Ag4GaSn (C2/m, no. 12), neutral point defect Ag_{i}, 24-atom supercell / r²SCAN / maximum host-atom displacement: 2.274 angstrom
BaH4O3 (Pmc2_1, no. 26), neutral point defect O_{i}, 32-atom supercell / HSE06 / maximum host-atom displacement: 0.705 angstrom
NbCo4Ag (F-43m, no. 216), neutral point defect O_{i}, 24-atom supercell / r²SCAN / maximum host-atom displacement: 0.402 angstrom
strontium stannate (P2_1/m, no. 11), neutral point defect H_{i}, 30-atom supercell / HSE06 / maximum host-atom displacement: 0.473 angstrom
BaScAuS3 (Cmcm), neutral S interstitial, 36-atom cell / PBEsol / maximum host-atom displacement: 0.612 angstrom
CsCdVCl6 (P312), neutral H interstitial, 27-atom cell / r²SCAN / maximum host-atom displacement: 0.685 angstrom
In2Al3N5 (C2), neutral N vacancy (next to 2 Al), 30-atom cell / r²SCAN / maximum host-atom displacement: 0.192 angstrom
LaPt3Al2 (Cmcm), neutral La interstitial, 24-atom cell / r²SCAN / maximum host-atom displacement: 0.903 angstrom
RbScTl2I6 (R3, no. 146), neutral point defect V_{I} (site 2 of 2), 30-atom supercell / r²SCAN / maximum host-atom displacement: 2.748 angstrom
CaNi8 (I4/mmm, no. 139), neutral point defect N_{i}, 27-atom supercell / r²SCAN / maximum host-atom displacement: 0.182 angstrom
SrCaGa4O8 (Imm2, no. 44), neutral point defect Ca_{i}, 28-atom supercell / HSE06 / maximum host-atom displacement: 1.883 angstrom
NbWIr6 (P-6m2, no. 187), neutral point defect H_{i}, 24-atom supercell / r²SCAN / maximum host-atom displacement: 0.077 angstrom
Y3PtGa3Sn2 (P31m), neutral C interstitial, 27-atom cell / r²SCAN / maximum host-atom displacement: 0.402 angstrom
LaPt3Sn (P4mm, no. 99), neutral point defect La_{i}, 30-atom supercell / r²SCAN / maximum host-atom displacement: 1.809 angstrom
sodium hexafluorozirconate (P-31m, no. 162), neutral point defect Zr_{i}, 27-atom supercell / r²SCAN / maximum host-atom displacement: 0.850 angstrom
Ga4NP3 (P3m1, no. 156), neutral point defect P_{Ga} (site 2 of 4), 32-atom supercell / r²SCAN / maximum host-atom displacement: 0.563 angstrom